Formula, Space group, System, Method, Result
Rb2TeS4, "C2, no. 5", -, r2SCAN+rVV10, net moment 0.0 μB/atom
MgCrVO4, "Imma, no. 74", -, DFT-HSE06, largest atomic moment 2.46 μB; magnetisation 0.16 T; lead of parallel spins over the best other order -36 meV per magnetic atom
mercury polonide, "Fm-3m, no. 225", -, DFT-r2SCAN, relative energy of the zinc-blende form -93 meV per atom
Bi2InSe4I, "C2/m, no. 12", (20-1)-oriented surface, r2SCAN+rVV10, surface energy 0.3 J/m2
ZnInAsS, R3m, (11-20) surface, r2SCAN+rVV10, surface energy 0.5 J/m2
Mg2ZnS3, "Cc, no. 9", -, DFT-HSE06, theoretical least direct gap 4.16 eV
SrCrF4, "I4/mcm, no. 140", -, r2SCAN+U, mean voltage with Li down to 1.5 V 2.25 V; capacity for Li down to 1.5 V 249 mAh/g; change of volume with Li down to 1.5 V 6 %
Fe3Ga3Ge2, "P-1, no. 2", -, DFT-r2SCAN, density 7.66 g/cm³; energy above competing phases 168 meV/atom; cohesive energy 3.70 eV/atom; states at Fermi level 0.41 per eV per atom
V5Se2S6, "C2/m, no. 12", -, DFT-r2SCAN, largest atomic moment 1.80 μB; magnetisation 0.44 T; lead of parallel spins over the best other order 6 meV per magnetic atom
Ta3Pd7Au2, "I4/mmm, no. 139", -, DFT-r2SCAN, excess of the states just below the Fermi level over those just above -12 %; density of states on the side that has fewer 0.40 per eV per atom
InSbS3, "P21/m, no. 11", -, GW (G₀W₀@HSE06), theoretical band gap 1.5 eV
Fe2Pt, "I41/amd, no. 141", -, DFT-r2SCAN, largest atomic moment 3.14 μB; magnetisation 1.85 T; size of the spin polarisation at Fermi level 60 %; lead of parallel spins over the best other order 78 meV per magnetic atom